First-principles data

When a free-standing 0.43 nm thick (11-20) film of Al3Ir (space group P63/mmc) (2 atomic layers, 300 K, current along [1-100]) is calculated with RPBE on rescaled r2SCAN geometries (remark: not checked against measurements), the ballistic conductance per width (Fermi level shifted by -0.2 eV) is 2.69 G₀/nm, the ballistic conductance per width (Fermi level shifted by -0.1 eV) is 2.28 G₀/nm, the ballistic conductance per width (Fermi level shifted by +0.1 eV) is 3.72 G₀/nm and the ballistic conductance per width (Fermi level shifted by +0.2 eV) is 3.24 G₀/nm.
We ran RPBE//r2SCAN+rVV10 on the etch step (*C)3SiF + F(g) → (*C)2SiF2 + *C• (F• breaking the Si-C back bond, from the Si side) on fully F-passivated 4H-SiC(0001) surface, with one F bonded to every outermost Si atom (0.98 nm² cell) (remark: not checked against measurements; on the hexagonally stacked one of this polytype's two terraces) and found that its adsorption energy before reaction (negative if bound) is 0.00 eV and its reaction energy (from the separated reactants to the product) is -0.78 eV.
We ran DFT (PBEsol) on the band of the C-C stretch of CH bonded to two C and Ru (the higher in wavenumber of 2 such; 2 modes per cell) at the reacting site after the step RuCp2 → Ru(C5H5)* + C5H5* on uncovered (111) face of iridium (1.0 nm² cell) (remark: not checked against measurements; the product may have lower forms) and found that its infrared intensity (per cell, field normal to the surface) is 0.3 km/mol.
When an O atom (bonded to 1 In, 1 Ga and 2 Zn; 2.86 Å from the defect) at an O vacancy holding two H (charge +2; as one H on metal and a hydroxyl; the missing O was bonded to 3 In and 1 Zn; nearest metals In at 2.1 Å, In at 2.3 Å, Zn at 2.3 Å, In at 2.6 Å and Ga at 3.3 Å) in amorphous 4:1:1 indium-gallium-zinc oxide is calculated with DFT (r2SCAN) (remark: such values missed their lab check; a learned potential made the glass), the quadrupole coupling C_Q of ¹⁷O is 4.00 MHz and the field-gradient asymmetry η is 0.64.
We ran r2SCAN ΔSCF on r2SCAN+rVV10 geometries on a surface O atom (bonded to Hf, and to W of the adsorbate; 1.2 Å above the adsorbate-free surface's top heavy atom) beside reacted WCl6 (split into Cl5W (on Hf and O) and Cl (on Hf)) on bare, unpassivated ($\bar{1}$11) surface of the monoclinic polymorph of HfO$_2$ (coverage 0.76 per nm²) (remark: its lab check passed, but had no case like this; other products may be lower; less sure, as electrons probably drifted into a level that the hole pulls down) and found that its core-level O 1s binding energy (from the vacuum level of the adsorbate-free surface, calibrated to one measured line) is 536.70 eV, its core-level O 1s binding-energy shift (relative to the substrate's own line) is 1.22 eV and its final-state (screening) part of the O 1s shift (relative to the substrate's own line) is -0.42 eV.
When dissociation of adsorbed CH$_3$C(CH)O into CH$_3$C(C)O* and H* on Al-terminated RuAl(100) is calculated with harmonic transition-state theory on optB88-vdW//rev-vdW-DF2 (remark: the same calculation in rev-vdW-DF2 missed its lab check on barriers), the log10 of the forward rate constant in s⁻¹ (200 °C) is -2.0, the log10 of the forward rate constant in s⁻¹ (300 °C) is 0.6, the log10 of the forward rate constant in s⁻¹ (400 °C) is 2.3 and the log10 of the backward rate constant in s⁻¹ (300 °C, per site at unit coverages) is 2.9.
We ran HISS on Pt on Si's site near the interface of pseudomorphic Si0.75Ge0.25 on Si(001) (2.1 Å into the Si0.75Ge0.25 from interface 1, at a site bonded to 4 Si) (remark: one site in one model) and found that its effective correlation energy U (charge +1) is 0.26 eV, its effective correlation energy U (charge 0) is 0.72 eV and its effective correlation energy U (charge -1) is 0.40 eV.
We ran DFT (r2SCAN) on the F-B pair ($\mathrm{F_{i}}$–$\mathrm{B_{Ga}}$) in gallium(III) nitride (charge 0, C1 but nearly Cs symmetry, local vibrational mode: the 3rd highest of 7) (remark: may lie within the host's longitudinal optical band) and found that its harmonic wavenumber is 782 cm-1, its harmonic wavenumber (¹⁰B in place of ¹¹B at the defect's B) is 798 cm-1 and its harmonic wavenumber (¹⁵N in place of ¹⁴N at an N 1.63 Å from the defect's B) is 775 cm-1.
When the reactant complex of the gas-phase ligand exchange Ir(cod)Cp + AlH3 → IrH(cod) + AlH2Cp (singlet; cod: 1,5-cyclooctadiene) is calculated with PBE0-D3(BJ)//ωB97X-D3(BJ) (remark: not checked against measurements), the enthalpy at 298 K relative to the separated reactants is -67.0 kJ/mol.
When the band of the symmetric Si-C stretch of CH3 bonded to Si (one mode per cell) at the reacting site after the step O-H* + SiMe3(NMe2) → O-SiMe3* + HNMe2 on (10$\bar{1}$0) face of AlN whose topmost Al atoms each carry one OH and whose topmost N atoms each carry one H (0.9 nm² cell) is calculated with r2SCAN+rVV10 (remark: not checked against measurements; the product may have lower forms), the infrared intensity (per cell, field normal to the surface) is 0.5 km/mol.
When P-site I (IP) in cubic AsIn$_4$P$_3$ (space group P$\bar{4}$3m) (an ordered alloy, with the pure elements as reservoirs) is calculated with rev-vdW-DF2 with HSE06 band edges (remark: not converged with the cell's size; not checked against measurements), the formation energy with Fermi level in mid gap is 0.63 eV and the most stable charge with Fermi level in mid gap is 2 e.
When Ba-site Nb (NbBa) in rhombohedral barium titanium oxide (space group R3m) is calculated with r2SCAN with HSE06 band edges (remark: less sure for a partly filled d or f shell; the host's gap is unsure), the transition level above valence band (+3/+2) is 2.47 eV and the transition level below conduction band (+3/+2) is 1.49 eV.